Computed values

| Compound | Space group | Case | Theory | Remark | Result |
|---|---|---|---|---|---|
| wolframite-type ScTaO4 | P2/c | Br substituting for O (next to 2 Sc and 1 Ta), 1 in 16 | HSE06 hybrid DFT | - | unit cell dimension a 4.861 Å; b 5.762 Å; c-axis lattice parameter 5.268 Å; average distance from the impurity site to the 3 nearest atoms 2.527 Å; per-atom volume change ΔV/V0 5.698 % |
| Zr3In2Al | No. 123 | neutral interstitial hydrogen (H(i)), 24-atom supercell | AM05 | - | density of states N(E) averaged over approximately EF ± 0.4 eV 0.672 states/eV per atom |
| InGaS2 | No. 140 | - | HSE06 hybrid DFT | doubtful: the average over energy may be far from the value at the Fermi level itself, and can even change the other way | density of states N(E) averaged over approximately EF ± 0.4 eV 0.077 states/eV per atom |
| ZnAlAsSe | R3m | - | HSE06 hybrid DFT | - | computed Eg 2.38 eV |
| Sb2Se | No. 164 | neutral interstitial boron (B(i)), 36-atom cell, Sb-rich growth conditions | r2SCAN+D3(BJ) | - | ΔEf 2.23 eV |
| NaFeAlH6 | P312 | neutral Fe vacancy, 72-atom cell | PBEsol+SOC | - | total spin magnetic moment of the cell 2 μ_B; largest single-site spin moment (m_max) 0.387 μ_B; maximum absolute m_orb over all atomic sites 0.203 μ_B |
| TaPbSeS | No. 12 | - | DFT (PBEsol) | - | enthalpy of formation -0.82 eV per atom |
| V3Mo2Rh | P4/mmm | (110) surface, 4.3 Å film | WC | doubtful: it includes the strain energy of another functional's geometry | surface energy per unit area 2.73 J m-2 |
| AcFBrI | - | S substituting for F in a sheet, 1 in 9 | r2SCAN meta-GGA | - | substitution energy 5.81 eV |
| Ag3PSe4 | No. 31 | manganese substituting for silver (Mn(Ag)) (site 2 of 2), 1-in-12 replacement | HSE06 hybrid DFT | - | computed maximum bandgap in the neighbourhood of the Fermi energy 0.647 eV; computed HOMO-LUMO gap 0.647 eV; total spin magnetic moment of the cell 4 μ_B; largest single-site spin moment (m_max) 4.307 μ_B |
| Fr2PtI6 | - | (111) film, about 13 Å thick (on the ordered crystal's own axes) | mBEEF | - | ionisation energy 5.92 eV |
| La2Pd3AuAs4 | No. 115 | neutral lanthanum-site vacancy (V(La)), 30-atom supercell | r2SCAN meta-GGA | - | average outward displacement of the defect's nearest neighbors -0.004 Å; maximum displacement of a host atom from its unrelaxed position 0.087 Å |
| AlGeTe3 | - | neutral Ge vacancy in a sheet, 40-atom cell | r2SCAN meta-GGA | doubtful: the moment doesn't fit the electron count, so bands are partly filled on this k-mesh | total spin magnetic moment of the cell 1.007 μ_B; largest single-site spin moment (m_max) 0.075 μ_B |
| Al3Ga3S6Te2Se | Cm | - | DFT (PBEsol) | - | alloy formation enthalpy from the Cm parent compounds AlGaS2Se and AlGaS2Te 1.072 meV per atom |
| (100) Cs2TlVSe4 surface | No. 121 | slab thickness = 8.4 Å | vdW-DF2 | doubtful: it includes the strain energy of another functional's geometry | surface energy per unit area 0.23 J m-2 |
| C11b Cr2Al | - | niobium substituting for aluminum (Nb(Al)), 1-in-9 replacement | OFR2 | - | density of states N(E) averaged over approximately EF ± 0.4 eV 0.735 states/eV per atom |
| UPO4Cl | Cmcm | (001) surface, 7.0 Å film | DFT (PBEsol) | - | ionisation energy 4.59 eV |
| (110) Zr2Ni2GeSb surface | No. 122 | slab thickness = 8.4 Å | r2SCAN+rVV10 | - | density of states N(E) averaged over approximately EF ± 0.2 eV 0.590 states/eV per atom |
| WIr7 | No. 225 | neutral tungsten-on-iridium antisite (W(Ir)) (next to 12 Ir), 32-atom cell, W-rich growth conditions | LAK | doubtful: it includes the strain energy of another functional's geometry | ΔEf -1.25 eV |
| VCo7 | No. 225 | tantalum substituting for vanadium (Ta(V)), 1-in-4 replacement | r2SCAN meta-GGA | doubtful | unit cell dimension a 7.081 Å; average distance from the impurity site to the 12 nearest atoms 2.551 Å; per-atom volume change ΔV/V0 0.811 % |
| WSeTe | - | gallium substituting for tungsten (Ga(W)) in a sheet, doped with 12.5% gallium | DFT (PBEsol) | - | density of states N(E) averaged over approximately EF ± 0.4 eV 0.298 states/eV per atom |
| ZrTaCr2O8 | No. 65 | neutral chromium-site vacancy (V(Cr)), 24-atom supercell, referenced to the pure elements | DFT (PBEsol) | - | ΔEf 5.43 eV |
| InGaSe2 | No. 156 | bismuth substituting for selenium (Bi(Se)) (site 4 of 4), 1-in-16 replacement | MACE-MPA-0+D3(BJ) (machine-learned potential) | - | substitution energy 1.65 eV |
| AgZnPO4 | I-4 | - | DFT (PBEsol) | - | elastic constant C33 89.79 GPa; elastic constant C44 22.55 GPa; Poisson's ratio from the Hill-averaged bulk and shear moduli 0.396; longitudinal wave speed cL in a polycrystal 4.811 km s⁻¹; transverse wave speed cT in a polycrystalline solid 1.995 km s⁻¹; θD from elastic constants 278.7 K |
| LaPdTl | No. 157 | neutral lanthanum-on-palladium antisite (La(Pd)) (9-fold site), 27-atom supercell, referenced to the pure elements | HSE06 hybrid DFT | doubtful: it includes the strain energy of another functional's geometry | ΔEf 3.38 eV |
| ScMo2AlIn3 | No. 42 | - | HSE06 hybrid DFT | - | enthalpy of formation -0.05 eV per atom |
| chalcopyrite cadmium germanium diarsenide | No. 122 | magnesium substituting for germanium (Mg(Ge)), 1-in-8 replacement | HSE06 hybrid DFT | doubtful: it includes the strain energy of another functional's geometry | substitution energy 0.77 eV |
| (101) Ca4InSb surface | No. 123 | slab thickness = 4.3 Å | MS-PBEl | - | ionisation energy 2.35 eV |
| dilithium sulfate (Li2SO4) | No. 63 | neutral lithium-on-sulfur antisite (Li(S)), 42-atom supercell, referenced to the pure elements | HSE06 hybrid DFT | doubtful: it includes the strain energy of another functional's geometry | ΔEf 11.26 eV |
| Ir10CoAu | No. 12 | - | PET-OMat-S (machine-learned potential) | - | mean atomic volume 14.5 Å3/atom |
| Y4CNSe2 | No. 10 | - | DFT (PBEsol) | - | density of states N(E) averaged over approximately EF ± 0.4 eV 0.243 states/eV per atom |
| ScAsS3 | No. 62 | bismuth substituting for arsenic (Bi(As)), 1-in-8 replacement | r2SCAN+rVV10 | doubtful: it includes the strain energy of another functional's geometry | substitution energy -0.92 eV |